DFT results

According to mBEEF, SnGeSeTe [R3m] ((10-10) biaxial strain, ε = +2%) has a calculated band gap of 0.3 eV.